Relaxed structures from a DFT study of the reaction O-H* + AlMe3 → O-AlMe2* + CH4 (first ligand exchange) on α-quartz SiO2(10-10) with 7.6 vicinal silanols per nm²

They can include metastable forms and reference structures, such as a clean host or a free molecule. Learned potentials proposed many of the starting structures, and made any amorphous part.

A slab (AlC3H29O70Si30), relaxed in r2SCAN+rVV10 with the first 50 atoms held:
133
Lattice="11.1211 0 0 0.9374 11.7659 0 0 0 25" pbc="T T F"
O 2.27 1.44 6
O 9.13 3.794 6
O 4.869 6.147 6
O 11.729 8.5 6
O 7.468 10.853 6
H 9.507 0.821 6.15
H 1.326 1.627 6.058
H 5.245 3.174 6.15
H 8.186 3.98 6.058
H 0.985 5.527 6.15
H 3.925 6.333 6.058
H 7.845 7.88 6.15
H 10.785 8.686 6.058
H 3.584 10.234 6.15
H 6.524 11.04 6.058
O 10.154 1.363 6.607
O 5.893 3.716 6.607
O 1.633 6.069 6.607
O 8.493 8.422 6.607
O 4.232 10.776 6.607
Si 2.844 0.477 7.166
Si 9.704 2.83 7.166
Si 5.443 5.183 7.166
Si 1.182 7.536 7.166
Si 8.042 9.889 7.166
O 4.239 1.069 7.729
O 11.099 3.422 7.729
O 6.838 5.776 7.729
O 2.577 8.129 7.729
O 9.437 10.482 7.729
O 1.736 0.404 8.335
O 8.596 2.757 8.335
O 4.335 5.111 8.335
O 11.195 7.464 8.335
O 6.935 9.817 8.335
O 6.589 1.14 8.897
O 2.328 3.493 8.897
O 9.188 5.846 8.897
O 4.928 8.199 8.897
O 11.788 10.553 8.897
Si 5.005 1.33 9.123
Si 0.744 3.684 9.123
Si 7.604 6.037 9.123
Si 3.343 8.39 9.123
Si 10.203 10.743 9.123
Si 8.002 1.723 9.425
Si 3.741 4.076 9.425
Si 10.601 6.429 9.425
Si 6.34 8.782 9.425
Si 2.079 11.135 9.425
O 9.006 0.482 9.654
O 4.743 2.835 9.652
O 0.483 5.189 9.652
O 7.344 7.542 9.654
O 3.083 9.896 9.651
O 4.463 0.286 10.231
O 11.312 2.63 10.208
O 7.033 4.984 10.206
O 2.802 7.346 10.234
O 9.631 9.688 10.2
O 0.953 0.156 10.819
O 7.796 2.504 10.818
O 3.542 4.862 10.819
O 10.399 7.212 10.817
O 6.135 9.566 10.821
Si 0.646 1.638 11.39
Si 7.468 3.98 11.39
Si 3.234 6.334 11.417
Si 10.076 8.691 11.383
Si 5.843 11.043 11.408
O 1.995 2.211 12.08
O 8.802 4.565 12.086
O 4.588 6.894 12.114
O 11.416 9.28 12.067
O 7.19 11.594 12.113
O 10.543 1.549 12.431
O 6.238 3.859 12.426
O 8.856 8.591 12.428
O 2.018 6.225 12.469
O 4.609 10.944 12.453
O 11.17 4.613 13.246
O 6.926 7.024 13.32
O 2.639 9.31 13.256
O 9.545 11.74 13.299
O 4.31 2.295 13.358
Si 1.06 9.599 13.448
Si 7.021 0.193 13.486
Si 2.725 2.546 13.481
Si 9.598 4.882 13.453
Si 5.341 7.245 13.496
Si 4.066 9.974 13.622
Si 10.055 0.614 13.658
Si 5.76 2.953 13.682
Si 1.467 5.295 13.683
Si 8.38 7.655 13.663
O 0.906 11.153 13.843
O 6.789 1.728 13.908
O 2.489 4.066 13.927
O 9.407 6.43 13.86
O 5.11 8.791 13.913
O 2.172 1.524 14.645
O 9.061 3.912 14.658
O 4.782 6.277 14.685
O 11.624 8.658 14.659
O 7.406 10.965 14.657
H 2.684 0.064 14.855
O 10.15 1.455 15.03
H 1.284 1.638 15.02
H 9.742 2.345 15.028
O 5.86 3.825 15.033
H 8.154 4.018 14.978
H 5.428 4.705 15.028
H 1.043 7.029 15.021
O 8.478 8.516 15.025
H 10.712 8.769 14.968
H 8.063 9.404 14.999
O 3.955 10.887 14.982
O 1.385 6.117 15.055
H 4.282 6.7 15.402
H 7 11.314 15.465
H 3.137 8.149 16.044
H 4.769 7.991 16.771
H 5.092 0.323 16.914
C 3.791 8.477 16.863
Al 4.005 10.451 16.904
H 1.584 11.392 16.888
H 6.618 10.41 17.147
C 5.812 11.116 17.383
H 1.76 0.847 17.497
C 2.48 11.539 17.502
H 3.33 8.09 17.777
H 2.185 11.298 18.529
H 5.907 11.308 18.456

A slab (AlC3H29O70Si30), relaxed in r2SCAN+rVV10 with the first 50 atoms held:
133
Lattice="11.1211 0 0 0.9374 11.7659 0 0 0 25" pbc="T T F"
O 2.27 1.44 6
O 9.13 3.794 6
O 4.869 6.147 6
O 11.729 8.5 6
O 7.468 10.853 6
H 9.507 0.821 6.15
H 1.326 1.627 6.058
H 5.245 3.174 6.15
H 8.186 3.98 6.058
H 0.985 5.527 6.15
H 3.925 6.333 6.058
H 7.845 7.88 6.15
H 10.785 8.686 6.058
H 3.584 10.234 6.15
H 6.524 11.04 6.058
O 10.154 1.363 6.607
O 5.893 3.716 6.607
O 1.633 6.069 6.607
O 8.493 8.422 6.607
O 4.232 10.776 6.607
Si 2.844 0.477 7.166
Si 9.704 2.83 7.166
Si 5.443 5.183 7.166
Si 1.182 7.536 7.166
Si 8.042 9.889 7.166
O 4.239 1.069 7.729
O 11.099 3.422 7.729
O 6.838 5.776 7.729
O 2.577 8.129 7.729
O 9.437 10.482 7.729
O 1.736 0.404 8.335
O 8.596 2.757 8.335
O 4.335 5.111 8.335
O 11.195 7.464 8.335
O 6.935 9.817 8.335
O 6.589 1.14 8.897
O 2.328 3.493 8.897
O 9.188 5.846 8.897
O 4.928 8.199 8.897
O 11.788 10.553 8.897
Si 5.005 1.33 9.123
Si 0.744 3.684 9.123
Si 7.604 6.037 9.123
Si 3.343 8.39 9.123
Si 10.203 10.743 9.123
Si 8.002 1.723 9.425
Si 3.741 4.076 9.425
Si 10.601 6.429 9.425
Si 6.34 8.782 9.425
Si 2.079 11.135 9.425
O 9.005 0.482 9.652
O 4.744 2.836 9.654
O 0.484 5.19 9.651
O 7.344 7.542 9.654
O 3.082 9.894 9.651
O 4.434 0.277 10.206
O 11.324 2.641 10.234
O 7.031 4.982 10.199
O 2.801 7.346 10.232
O 9.651 9.689 10.208
O 0.943 0.156 10.819
O 7.8 2.506 10.817
O 3.535 4.86 10.821
O 10.413 7.216 10.819
O 6.134 9.563 10.817
Si 0.632 1.627 11.418
Si 7.475 3.984 11.382
Si 3.241 6.337 11.409
Si 10.103 8.697 11.391
Si 5.803 11.038 11.39
O 1.984 2.187 12.119
O 8.815 4.576 12.066
O 4.588 6.888 12.116
O 11.451 9.27 12.086
O 7.134 11.624 12.09
O 6.254 3.883 12.426
O 8.876 8.607 12.427
O 4.57 10.914 12.422
O 10.533 1.517 12.465
O 2.006 6.235 12.454
O 4.322 2.321 13.325
O 11.156 4.604 13.263
O 6.943 7.035 13.304
O 9.503 11.673 13.251
Si 9.577 4.895 13.449
O 2.644 9.357 13.369
Si 6.993 0.175 13.457
Si 2.737 2.54 13.502
Si 5.356 7.253 13.489
Si 1.058 9.608 13.486
Si 1.463 5.27 13.625
Si 9.984 0.592 13.682
Si 5.779 2.951 13.664
Si 8.391 7.675 13.658
Si 4.096 10.014 13.684
O 9.426 6.449 13.842
O 6.802 1.723 13.862
O 2.505 4.087 13.917
O 5.123 8.788 13.91
O 11.944 11.13 13.929
O 2.179 1.569 14.689
O 9.014 3.953 14.656
O 4.803 6.258 14.659
O 11.625 8.588 14.652
O 7.394 10.972 14.662
H 1.018 7.128 14.857
H 2.836 0.004 15.028
H 9.56 2.329 15.016
O 5.885 3.814 15.024
H 8.1 4.062 14.962
H 5.469 4.702 14.999
O 1.355 6.186 14.984
O 8.493 8.519 15.028
H 10.731 8.696 15.015
H 8.082 9.408 15.027
O 4.207 10.891 15.031
H 6.484 11.073 14.977
O 9.906 1.418 15.052
H 1.674 1.984 15.407
H 4.392 6.607 15.464
H 0.525 3.453 16.077
H 2.185 3.301 16.742
C 1.209 3.782 16.871
Al 1.414 5.757 16.907
H 10.098 6.652 16.93
H 3.44 7.398 16.922
H 4.027 5.722 17.164
C 3.217 6.427 17.39
C 11.007 6.834 17.516
H 11.204 7.911 17.478
H 0.787 3.397 17.803
H 3.302 6.622 18.464
H 10.745 6.614 18.557

A slab (AlC3H29O70Si30), relaxed in r2SCAN+rVV10 with the first 50 atoms held:
133
Lattice="11.1211 0 0 0.9374 11.7659 0 0 0 25" pbc="T T F"
O 2.27 1.44 6
O 9.13 3.794 6
O 4.869 6.147 6
O 11.729 8.5 6
O 7.468 10.853 6
H 9.507 0.821 6.15
H 1.326 1.627 6.058
H 5.245 3.174 6.15
H 8.186 3.98 6.058
H 0.985 5.527 6.15
H 3.925 6.333 6.058
H 7.845 7.88 6.15
H 10.785 8.686 6.058
H 3.584 10.234 6.15
H 6.524 11.04 6.058
O 10.154 1.363 6.607
O 5.893 3.716 6.607
O 1.633 6.069 6.607
O 8.493 8.422 6.607
O 4.232 10.776 6.607
Si 2.844 0.477 7.166
Si 9.704 2.83 7.166
Si 5.443 5.183 7.166
Si 1.182 7.536 7.166
Si 8.042 9.889 7.166
O 4.239 1.069 7.729
O 11.099 3.422 7.729
O 6.838 5.776 7.729
O 2.577 8.129 7.729
O 9.437 10.482 7.729
O 1.736 0.404 8.335
O 8.596 2.757 8.335
O 4.335 5.111 8.335
O 11.195 7.464 8.335
O 6.935 9.817 8.335
O 6.589 1.14 8.897
O 2.328 3.493 8.897
O 9.188 5.846 8.897
O 4.928 8.199 8.897
O 11.788 10.553 8.897
Si 5.005 1.33 9.123
Si 0.744 3.684 9.123
Si 7.604 6.037 9.123
Si 3.343 8.39 9.123
Si 10.203 10.743 9.123
Si 8.002 1.723 9.425
Si 3.741 4.076 9.425
Si 10.601 6.429 9.425
Si 6.34 8.782 9.425
Si 2.079 11.135 9.425
O 9.008 0.483 9.647
O 4.744 2.836 9.651
O 0.483 5.189 9.655
O 7.344 7.543 9.653
O 3.082 9.894 9.654
O 4.457 0.278 10.218
O 11.324 2.631 10.215
O 7.054 4.992 10.217
O 2.766 7.336 10.202
O 9.652 9.7 10.236
O 0.952 0.15 10.821
O 7.813 2.516 10.814
O 3.538 4.857 10.816
O 10.371 7.209 10.819
O 6.141 9.567 10.822
Si 0.674 1.638 11.391
Si 7.478 3.984 11.4
Si 3.181 6.325 11.384
Si 10.073 8.682 11.416
Si 5.909 11.066 11.392
O 7.294 11.637 11.991
O 2.044 2.198 12.054
O 8.801 4.549 12.144
O 4.501 6.915 12.108
O 11.433 9.217 12.107
O 6.216 3.882 12.398
O 1.935 6.18 12.396
O 10.597 1.571 12.461
O 8.868 8.576 12.495
O 4.738 11.006 12.51
O 2.719 9.389 13.14
O 6.871 6.943 13.275
O 9.606 11.724 13.271
Si 7.072 0.192 13.42
O 4.349 2.29 13.378
O 11.139 4.639 13.394
Si 1.141 9.613 13.422
Si 2.763 2.522 13.465
Si 9.551 4.868 13.538
Si 5.294 7.213 13.473
Si 4.141 10.001 13.612
Si 10.096 0.606 13.663
Si 5.809 2.941 13.656
Si 1.482 5.278 13.667
Si 8.297 7.62 13.667
O 6.878 1.752 13.788
O 0.966 11.158 13.839
O 2.509 4.054 13.885
O 9.327 6.415 13.945
O 5.123 8.764 13.894
O 2.195 1.51 14.625
O 11.731 8.666 14.645
O 7.339 11.094 14.592
O 9.019 3.885 14.727
O 4.771 6.247 14.682
H 7.652 10.183 14.75
H 2.76 0.018 14.927
H 1.209 7.062 14.941
O 10.192 1.431 15.048
H 1.292 1.623 14.961
O 5.965 3.803 15.017
H 8.083 3.919 14.988
H 5.518 4.671 15.037
O 1.628 6.178 15
H 3.85 6.316 14.981
O 8.155 8.566 14.982
O 3.985 10.83 15.025
H 9.753 2.305 15.069
H 0.783 9.007 15.538
H 7.578 8.326 15.721
H 5.64 8.291 16.462
H 2.311 8.468 16.689
H 6.603 9.765 16.817
H 1.551 10.091 16.855
Al 4.114 10.352 16.947
C 5.713 9.188 17.087
H 4.128 0.974 17.216
C 2.368 9.438 17.196
H 2.404 0.989 17.579
C 3.322 0.4 17.687
H 5.852 8.846 18.117
H 2.16 9.234 18.251
H 3.546 0.379 18.758

A slab (AlC3H29O70Si30), relaxed in r2SCAN+rVV10 with the first 50 atoms held:
133
Lattice="11.1211 0 0 0.9374 11.7659 0 0 0 25" pbc="T T F"
O 2.27 1.44 6
O 9.13 3.794 6
O 4.869 6.147 6
O 11.729 8.5 6
O 7.468 10.853 6
H 1.326 1.627 6.058
H 8.186 3.98 6.058
H 3.925 6.333 6.058
H 10.785 8.686 6.058
H 6.524 11.04 6.058
H 9.506 0.821 6.15
H 5.246 3.174 6.15
H 0.985 5.527 6.15
H 7.845 7.88 6.15
H 3.584 10.234 6.15
O 10.154 1.363 6.607
O 5.894 3.716 6.607
O 1.632 6.069 6.607
O 8.493 8.422 6.607
O 4.232 10.776 6.607
Si 2.844 0.477 7.166
Si 9.704 2.83 7.166
Si 5.443 5.183 7.166
Si 1.182 7.536 7.166
Si 8.042 9.89 7.166
O 4.239 1.069 7.729
O 11.099 3.422 7.729
O 6.838 5.776 7.729
O 2.577 8.129 7.729
O 9.437 10.482 7.729
O 1.736 0.404 8.334
O 8.596 2.757 8.334
O 4.335 5.11 8.334
O 11.196 7.464 8.334
O 6.935 9.817 8.334
O 6.589 1.14 8.897
O 2.328 3.493 8.897
O 9.188 5.846 8.897
O 4.928 8.199 8.897
O 11.788 10.552 8.897
Si 5.005 1.33 9.123
Si 0.744 3.684 9.123
Si 7.604 6.037 9.123
Si 3.343 8.39 9.123
Si 10.203 10.743 9.123
Si 8.002 1.723 9.425
Si 3.741 4.076 9.425
Si 10.601 6.429 9.425
Si 6.34 8.782 9.425
Si 2.079 11.135 9.425
O 9.005 0.482 9.653
O 4.743 2.835 9.651
O 0.483 5.189 9.652
O 7.344 7.542 9.654
O 3.084 9.896 9.651
O 4.463 0.286 10.232
O 11.312 2.63 10.208
O 7.034 4.984 10.207
O 2.802 7.347 10.234
O 9.631 9.688 10.2
O 0.953 0.156 10.819
O 7.796 2.504 10.817
O 3.541 4.862 10.818
O 10.399 7.213 10.816
O 6.134 9.566 10.82
Si 0.645 1.638 11.391
Si 7.468 3.98 11.39
Si 3.232 6.333 11.417
Si 10.076 8.691 11.383
Si 5.842 11.043 11.408
O 1.994 2.21 12.083
O 8.802 4.563 12.088
O 4.587 6.891 12.114
O 11.417 9.28 12.067
O 7.189 11.593 12.115
O 10.541 1.549 12.43
O 6.237 3.857 12.425
O 8.856 8.592 12.428
O 2.015 6.224 12.467
O 4.607 10.943 12.454
O 11.17 4.613 13.252
O 6.926 7.024 13.319
O 2.638 9.309 13.264
O 9.544 11.739 13.301
O 4.31 2.295 13.361
Si 1.059 9.599 13.449
Si 7.02 0.192 13.487
Si 2.725 2.547 13.482
Si 9.597 4.881 13.456
Si 5.34 7.244 13.496
Si 4.066 9.975 13.624
Si 10.054 0.613 13.658
Si 5.76 2.953 13.683
Si 1.467 5.297 13.684
Si 8.379 7.656 13.663
O 0.906 11.154 13.842
O 6.788 1.728 13.909
O 2.49 4.068 13.927
O 9.405 6.43 13.861
O 5.111 8.792 13.91
O 2.172 1.526 14.648
O 9.059 3.913 14.661
O 4.778 6.276 14.683
O 11.62 8.657 14.658
O 7.404 10.966 14.66
H 2.685 0.064 14.855
O 10.151 1.456 15.03
H 1.28 1.637 15.015
H 9.742 2.345 15.028
O 5.863 3.827 15.032
H 8.15 4.016 14.978
H 5.431 4.707 15.025
H 1.045 7.034 15.018
O 8.478 8.517 15.025
H 10.707 8.767 14.966
H 8.064 9.405 14.999
O 3.959 10.889 14.984
O 1.389 6.122 15.055
H 4.305 6.701 15.417
H 6.996 11.321 15.464
H 3.171 8.148 16.139
H 4.878 8.058 16.69
H 5.078 0.407 16.879
C 3.895 8.5 16.887
Al 4.034 10.479 16.911
H 1.575 11.312 16.921
H 6.651 10.527 17.194
C 5.817 11.214 17.383
H 1.709 0.83 17.477
C 2.475 11.514 17.514
H 3.554 8.1 17.846
H 5.884 11.454 18.449
H 2.213 11.288 18.552

A slab (AlC2H25O70Si30), relaxed in r2SCAN+rVV10 with the first 50 atoms held:
128
Lattice="11.1211 0 0 0.9374 11.7659 0 0 0 25" pbc="T T F"
O 2.27 1.44 6
O 9.13 3.794 6
O 4.869 6.147 6
O 11.729 8.5 6
O 7.468 10.853 6
H 9.507 0.821 6.15
H 1.326 1.627 6.058
H 5.245 3.174 6.15
H 8.186 3.98 6.058
H 0.985 5.527 6.15
H 3.925 6.333 6.058
H 7.845 7.88 6.15
H 10.785 8.686 6.058
H 3.584 10.234 6.15
H 6.524 11.04 6.058
O 10.154 1.363 6.607
O 5.893 3.716 6.607
O 1.633 6.069 6.607
O 8.493 8.422 6.607
O 4.232 10.776 6.607
Si 2.844 0.477 7.166
Si 9.704 2.83 7.166
Si 5.443 5.183 7.166
Si 1.182 7.536 7.166
Si 8.042 9.889 7.166
O 4.239 1.069 7.729
O 11.099 3.422 7.729
O 6.838 5.776 7.729
O 2.577 8.129 7.729
O 9.437 10.482 7.729
O 1.736 0.404 8.335
O 8.596 2.757 8.335
O 4.335 5.111 8.335
O 11.195 7.464 8.335
O 6.935 9.817 8.335
O 6.589 1.14 8.897
O 2.328 3.493 8.897
O 9.188 5.846 8.897
O 4.928 8.199 8.897
O 11.788 10.553 8.897
Si 5.005 1.33 9.123
Si 0.744 3.684 9.123
Si 7.604 6.037 9.123
Si 3.343 8.39 9.123
Si 10.203 10.743 9.123
Si 8.002 1.723 9.425
Si 3.741 4.076 9.425
Si 10.601 6.429 9.425
Si 6.34 8.782 9.425
Si 2.079 11.135 9.425
O 9.006 0.483 9.65
O 4.743 2.835 9.655
O 0.484 5.189 9.65
O 7.343 7.542 9.651
O 3.084 9.896 9.651
O 4.45 0.285 10.225
O 11.313 2.634 10.216
O 7.048 4.989 10.216
O 2.778 7.342 10.214
O 9.642 9.698 10.217
O 0.955 0.157 10.818
O 7.795 2.507 10.818
O 3.536 4.862 10.818
O 10.409 7.221 10.814
O 6.143 9.566 10.819
Si 0.593 1.621 11.401
Si 7.473 3.982 11.4
Si 3.171 6.326 11.401
Si 10.05 8.683 11.402
Si 5.796 11.03 11.405
O 1.902 2.196 12.167
O 8.779 4.548 12.152
O 4.484 6.908 12.154
O 11.357 9.273 12.156
O 7.115 11.609 12.151
O 10.434 1.483 12.368
O 6.183 3.858 12.379
O 1.897 6.192 12.382
O 8.781 8.545 12.386
O 4.544 10.887 12.411
O 4.245 2.343 13.435
O 11.093 4.644 13.427
O 6.853 7.013 13.379
O 2.585 9.369 13.394
O 9.459 11.725 13.419
Si 6.934 0.191 13.533
Si 2.646 2.573 13.548
Si 5.268 7.245 13.521
Si 0.999 9.627 13.534
Si 5.72 2.962 13.63
Si 9.489 4.87 13.583
Si 9.979 0.635 13.671
Si 1.416 5.332 13.674
Si 8.319 7.665 13.67
Si 4.044 10.018 13.687
O 6.732 1.753 13.891
O 2.471 4.129 13.906
O 9.346 6.452 13.901
O 5.051 8.782 13.944
O 11.95 11.185 13.905
O 8.836 3.958 14.724
O 4.733 6.233 14.704
O 11.562 8.681 14.744
O 7.306 11.019 14.742
O 2.103 1.621 14.759
H 2.8 0.033 15.025
O 10.135 1.57 14.976
H 1.166 1.677 15.01
H 9.668 2.437 14.972
O 5.899 3.909 14.981
H 5.431 4.797 14.956
O 1.584 6.241 14.998
H 3.803 6.295 14.98
H 1.143 7.116 15.016
O 8.457 8.581 14.993
H 10.626 8.735 14.995
H 8.012 9.452 15.007
O 4.179 10.926 15.016
H 6.375 11.088 15.009
Al 7.586 4.008 16.014
H 7.145 6.588 16.225
H 7.725 1.454 16.496
C 7.405 5.749 16.873
C 7.629 2.375 17.075
H 8.343 6.029 17.364
H 6.717 2.284 17.675
H 6.644 5.714 17.66
H 8.464 2.383 17.784

A slab (AlC2H25O70Si30), relaxed in r2SCAN+rVV10 with the first 50 atoms held:
128
Lattice="11.1211 0 0 0.9374 11.7659 0 0 0 25" pbc="T T F"
O 2.27 1.44 6
O 9.13 3.794 6
O 4.869 6.147 6
O 11.729 8.5 6
O 7.468 10.853 6
H 9.507 0.821 6.15
H 1.326 1.627 6.058
H 5.245 3.174 6.15
H 8.186 3.98 6.058
H 0.985 5.527 6.15
H 3.925 6.333 6.058
H 7.845 7.88 6.15
H 10.785 8.686 6.058
H 3.584 10.234 6.15
H 6.524 11.04 6.058
O 10.154 1.363 6.607
O 5.893 3.716 6.607
O 1.633 6.069 6.607
O 8.493 8.422 6.607
O 4.232 10.776 6.607
Si 2.844 0.477 7.166
Si 9.704 2.83 7.166
Si 5.443 5.183 7.166
Si 1.182 7.536 7.166
Si 8.042 9.889 7.166
O 4.239 1.069 7.729
O 11.099 3.422 7.729
O 6.838 5.776 7.729
O 2.577 8.129 7.729
O 9.437 10.482 7.729
O 1.736 0.404 8.335
O 8.596 2.757 8.335
O 4.335 5.111 8.335
O 11.195 7.464 8.335
O 6.935 9.817 8.335
O 6.589 1.14 8.897
O 2.328 3.493 8.897
O 9.188 5.846 8.897
O 4.928 8.199 8.897
O 11.788 10.553 8.897
Si 5.005 1.33 9.123
Si 0.744 3.684 9.123
Si 7.604 6.037 9.123
Si 3.343 8.39 9.123
Si 10.203 10.743 9.123
Si 8.002 1.723 9.425
Si 3.741 4.076 9.425
Si 10.601 6.429 9.425
Si 6.34 8.782 9.425
Si 2.079 11.135 9.425
O 9.006 0.483 9.65
O 4.743 2.834 9.655
O 0.484 5.189 9.65
O 7.343 7.542 9.651
O 3.084 9.896 9.651
O 4.45 0.284 10.225
O 11.313 2.635 10.216
O 7.049 4.989 10.216
O 2.778 7.342 10.213
O 9.643 9.698 10.217
O 0.955 0.157 10.818
O 7.795 2.508 10.818
O 3.536 4.862 10.818
O 10.409 7.221 10.814
O 6.143 9.565 10.818
Si 0.592 1.62 11.4
Si 7.473 3.982 11.4
Si 3.171 6.326 11.401
Si 10.052 8.683 11.402
Si 5.797 11.029 11.405
O 7.116 11.607 12.15
O 1.901 2.196 12.168
O 8.778 4.548 12.153
O 4.484 6.909 12.152
O 11.36 9.273 12.155
O 10.431 1.482 12.366
O 6.182 3.86 12.378
O 1.898 6.191 12.382
O 8.785 8.547 12.389
O 4.544 10.887 12.41
O 4.245 2.344 13.435
O 11.092 4.645 13.427
O 6.854 7.013 13.376
O 2.587 9.37 13.398
O 9.458 11.724 13.421
Si 6.933 0.191 13.532
Si 2.646 2.572 13.548
Si 5.269 7.245 13.52
Si 1 9.628 13.534
Si 5.72 2.963 13.629
Si 9.488 4.87 13.584
Si 9.979 0.635 13.671
Si 1.415 5.332 13.674
Si 8.319 7.665 13.67
Si 4.046 10.018 13.688
O 6.733 1.753 13.886
O 2.47 4.128 13.908
O 9.345 6.452 13.904
O 5.053 8.781 13.943
O 11.949 11.185 13.906
O 8.837 3.957 14.726
O 4.734 6.232 14.702
O 11.563 8.682 14.743
O 7.302 11.021 14.742
O 2.105 1.619 14.759
H 2.806 0.034 15.025
O 10.137 1.572 14.974
H 1.167 1.675 15.009
H 9.668 2.438 14.969
O 5.901 3.907 14.982
H 5.432 4.795 14.958
O 1.583 6.241 14.998
H 3.805 6.294 14.979
H 1.144 7.116 15.015
O 8.453 8.581 14.994
H 10.627 8.736 14.996
H 8.007 9.451 15.008
O 4.185 10.927 15.015
H 6.371 11.089 15.007
Al 7.587 4.005 16.016
H 7.131 6.581 16.231
H 7.666 1.446 16.49
C 7.406 5.745 16.877
C 7.634 2.369 17.074
H 8.347 6.033 17.358
H 6.758 2.305 17.728
H 8.509 2.348 17.731
H 6.654 5.706 17.672

A slab (AlC2H25O70Si30), relaxed in r2SCAN+rVV10 with the first 50 atoms held:
128
Lattice="11.1211 0 0 0.9374 11.7659 0 0 0 25" pbc="T T F"
O 2.27 1.44 6
O 9.13 3.794 6
O 4.869 6.147 6
O 11.729 8.5 6
O 7.468 10.853 6
H 9.507 0.821 6.15
H 1.326 1.627 6.058
H 5.245 3.174 6.15
H 8.186 3.98 6.058
H 0.985 5.527 6.15
H 3.925 6.333 6.058
H 7.845 7.88 6.15
H 10.785 8.686 6.058
H 3.584 10.234 6.15
H 6.524 11.04 6.058
O 10.154 1.363 6.607
O 5.893 3.716 6.607
O 1.633 6.069 6.607
O 8.493 8.422 6.607
O 4.232 10.776 6.607
Si 2.844 0.477 7.166
Si 9.704 2.83 7.166
Si 5.443 5.183 7.166
Si 1.182 7.536 7.166
Si 8.042 9.889 7.166
O 4.239 1.069 7.729
O 11.099 3.422 7.729
O 6.838 5.776 7.729
O 2.577 8.129 7.729
O 9.437 10.482 7.729
O 1.736 0.404 8.335
O 8.596 2.757 8.335
O 4.335 5.111 8.335
O 11.195 7.464 8.335
O 6.935 9.817 8.335
O 6.589 1.14 8.897
O 2.328 3.493 8.897
O 9.188 5.846 8.897
O 4.928 8.199 8.897
O 11.788 10.553 8.897
Si 5.005 1.33 9.123
Si 0.744 3.684 9.123
Si 7.604 6.037 9.123
Si 3.343 8.39 9.123
Si 10.203 10.743 9.123
Si 8.002 1.723 9.425
Si 3.741 4.076 9.425
Si 10.601 6.429 9.425
Si 6.34 8.782 9.425
Si 2.079 11.135 9.425
O 9.006 0.483 9.65
O 4.743 2.835 9.655
O 0.484 5.189 9.65
O 7.343 7.542 9.651
O 3.084 9.895 9.651
O 4.45 0.285 10.225
O 11.312 2.634 10.215
O 7.049 4.989 10.216
O 2.777 7.342 10.213
O 9.642 9.698 10.217
O 0.955 0.157 10.818
O 7.796 2.508 10.818
O 3.537 4.862 10.818
O 10.409 7.222 10.814
O 6.143 9.565 10.818
Si 0.592 1.62 11.4
Si 7.474 3.982 11.4
Si 3.171 6.326 11.4
Si 10.05 8.683 11.402
Si 5.796 11.03 11.405
O 1.901 2.197 12.166
O 8.78 4.548 12.153
O 4.484 6.91 12.152
O 11.357 9.274 12.157
O 7.114 11.608 12.151
O 10.432 1.481 12.366
O 6.183 3.859 12.378
O 1.897 6.191 12.38
O 8.781 8.545 12.387
O 4.543 10.886 12.41
O 4.244 2.344 13.433
O 11.092 4.647 13.431
O 6.852 7.014 13.38
O 2.584 9.373 13.398
O 9.456 11.726 13.421
Si 6.931 0.191 13.534
Si 2.646 2.573 13.546
Si 5.266 7.245 13.522
Si 0.998 9.628 13.536
Si 5.719 2.963 13.629
Si 9.488 4.871 13.585
Si 9.977 0.636 13.672
Si 1.417 5.333 13.674
Si 8.318 7.666 13.671
Si 4.045 10.019 13.688
O 6.73 1.753 13.89
O 2.471 4.128 13.905
O 9.344 6.452 13.904
O 5.049 8.781 13.944
O 11.946 11.185 13.909
O 8.836 3.957 14.726
O 4.728 6.233 14.702
O 11.562 8.679 14.744
O 7.301 11.02 14.743
O 2.103 1.621 14.757
H 2.805 0.036 15.024
O 10.137 1.574 14.974
H 1.165 1.678 15.006
H 9.667 2.44 14.968
O 5.899 3.91 14.981
H 5.43 4.797 14.956
O 1.592 6.243 14.997
H 3.798 6.295 14.977
H 1.15 7.117 15.017
O 8.457 8.583 14.993
H 10.626 8.731 14.996
H 8.01 9.453 15.008
O 4.185 10.929 15.014
H 6.371 11.088 15.01
Al 7.585 4.008 16.015
H 7.099 6.578 16.224
H 7.702 1.45 16.498
C 7.402 5.751 16.871
C 7.627 2.373 17.078
H 8.346 6.058 17.332
H 6.727 2.292 17.697
H 6.665 5.703 17.68
H 8.476 2.373 17.77
